P4_2/nmc ZrO2(101) covered by P-3m1 HfS2(0001) | r2SCAN+rVV10 with HSE06 band edges | valence-band edge of HfS2 above that of ZrO2: 0.821 eV | conduction-band edge of HfS2 above that of ZrO2: -3.03 eV
I-42d CuAlS2(110) covered by Fm-3m Mg2Ge(110), lattice match 2 | r2SCAN+rVV10 with HSE06 band edges | valence-band edge of Mg2Ge above that of CuAlS2: 1.09 eV | conduction-band edge of Mg2Ge above that of CuAlS2: -1.63 eV
I-4 InPS4(100) covered by P4_2/mnm MgF2(101) | r2SCAN+rVV10 with HSE06 band edges | valence-band edge of MgF2 above that of InPS4: -2.93 eV | conduction-band edge of MgF2 above that of InPS4: 3.23 eV
P6_3mc CdSe(10-10) covered by I4/mmm Rb2HgO2(110) | r2SCAN+rVV10 with HSE06 band edges | valence-band edge of Rb2HgO2 above that of CdSe: -0.696 eV | conduction-band edge of Rb2HgO2 above that of CdSe: 1.24 eV
P4_2/mnm MnO2(110) covered by P6_3/mmc MoS2(0001) | r2SCAN+rVV10 with HSE06 band edges | valence-band edge of MoS2 above that of MnO2: 1.11 eV | conduction-band edge of MoS2 above that of MnO2: 0.779 eV
Fm-3m Mg2Ge(110) on F-43m CdSe(110) | r2SCAN+rVV10 with HSE06 band edges | valence-band edge of Mg2Ge above that of CdSe: 1.83 eV | conduction-band edge of Mg2Ge above that of CdSe: 0.865 eV
P6_3/mmc InSe(0001) covered by R-3m Sr3P2O8(0001) | r2SCAN+rVV10 with HSE06 band edges | valence-band edge of Sr3P2O8 above that of InSe: 0.0186 eV | conduction-band edge of Sr3P2O8 above that of InSe: 6.43 eV
C2/c GdNbO4(010) on C2/c ZrMo2O8(11-1) | r2SCAN+rVV10 with HSE06 band edges (remark: 4f levels left out) | valence-band edge of GdNbO4 above that of ZrMo2O8: 0.538 eV | conduction-band edge of GdNbO4 above that of ZrMo2O8: 1.40 eV
I41/amd LuPO4(110) on Pm-3m BaSnO3(100) | r2SCAN+rVV10 with HSE06 band edges | valence-band edge of LuPO4 above that of BaSnO3: -1.05 eV | conduction-band edge of LuPO4 above that of BaSnO3: 4.65 eV
R-3m RbYS2(11-20) on Fm-3m CaF2(111) | r2SCAN+rVV10 with HSE06 band edges | valence-band edge of RbYS2 above that of CaF2: 4.59 eV | conduction-band edge of RbYS2 above that of CaF2: -1.68 eV
P6_3mc ZnO(11-20) covered by Pbca HfO2(011), lattice match 2 | r2SCAN+rVV10 with HSE06 band edges | valence-band edge of HfO2 above that of ZnO: -0.901 eV | conduction-band edge of HfO2 above that of ZnO: 2.59 eV; vs measured: the interface of HfO2 with ZnO: conduction band offset = 2.29 eV (HfO2's edge is the higher)
F-43m BeSe(111)A covered by P6_3/mmc GaSe(0001) | r2SCAN+rVV10 with HSE06 band edges | valence-band edge of GaSe above that of BeSe: -0.270 eV | conduction-band edge of GaSe above that of BeSe: -1.81 eV
F-43m CuI(111)A covered by I-42d CuPN2(100), lattice match 3 | r2SCAN+rVV10 with HSE06 band edges | valence-band edge of CuPN2 above that of CuI: -0.611 eV | conduction-band edge of CuPN2 above that of CuI: 0.122 eV
I-42d CuPN2(100) on R-3m KNdTe2(0001) | r2SCAN+rVV10 with HSE06 band edges (remark: 4f levels left out) | valence-band edge of CuPN2 above that of KNdTe2: -1.21 eV | conduction-band edge of CuPN2 above that of KNdTe2: 0.491 eV
I4/mmm Sr3Ti2O7(001) on F-43m InP(100) | r2SCAN+rVV10 with HSE06 band edges | valence-band edge of Sr3Ti2O7 above that of InP: -2.26 eV | conduction-band edge of Sr3Ti2O7 above that of InP: -0.191 eV
R-3m Ca2AsI(10-14) covered by P-4m2 InGaSb2(001) [zincblende (100)] | r2SCAN+rVV10 with HSE06 band edges | valence-band edge of InGaSb2 above that of Ca2AsI: 1.29 eV | conduction-band edge of InGaSb2 above that of Ca2AsI: -0.698 eV
P-3m1 Er2O2Se(01-11) covered by P3_121 GeO2(10-10) | r2SCAN+rVV10 with HSE06 band edges (remark: 4f levels left out) | valence-band edge of GeO2 above that of Er2O2Se: -3.79 eV | conduction-band edge of GeO2 above that of Er2O2Se: -1.33 eV
Fm-3m GeTe(100) covered by F-43m NbRuSb(110), lattice match 2 | r2SCAN+rVV10 with HSE06 band edges | valence-band edge of NbRuSb above that of GeTe: -0.793 eV | conduction-band edge of NbRuSb above that of GeTe: -0.0808 eV
P-4m2 InGaP2(100) [zincblende (110)] on I4/mmm Sr4P2O(001) | r2SCAN+rVV10 with HSE06 band edges | valence-band edge of InGaP2 above that of Sr4P2O: -0.167 eV | conduction-band edge of InGaP2 above that of Sr4P2O: -0.292 eV
Pm-3m LaAlO3(100) covered by I4_1/a SrMoO4(001) | r2SCAN+rVV10 with HSE06 band edges | valence-band edge of SrMoO4 above that of LaAlO3: -1.90 eV | conduction-band edge of SrMoO4 above that of LaAlO3: -1.59 eV
Pnnm RuAs2(010) covered by C2/c SrGa4O7(100) | r2SCAN+rVV10 with HSE06 band edges | valence-band edge of SrGa4O7 above that of RuAs2: -2.41 eV | conduction-band edge of SrGa4O7 above that of RuAs2: 0.970 eV
P2/c ScNbO4(110) covered by C2/m SrBi2O4(100) | r2SCAN+rVV10 with HSE06 band edges | valence-band edge of SrBi2O4 above that of ScNbO4: 1.13 eV | conduction-band edge of SrBi2O4 above that of ScNbO4: -0.478 eV
P6_3/mmc MoTe2(0001) covered by P3_121 GaAsO4(0001) | r2SCAN+rVV10 with HSE06 band edges | valence-band edge of GaAsO4 above that of MoTe2: -3.09 eV | conduction-band edge of GaAsO4 above that of MoTe2: 1.01 eV
I-42d CuGaSe2(110) covered by F-43m TiPtSn(110) | r2SCAN+rVV10 with HSE06 band edges | valence-band edge of TiPtSn above that of CuGaSe2: 0.263 eV | conduction-band edge of TiPtSn above that of CuGaSe2: 0.105 eV